First-principles data

Task: estimate the r2SCAN+D3(BJ)+SOC result for Ga6NP4As in R3.
Answer: formation enthalpy -0.44 eV/atom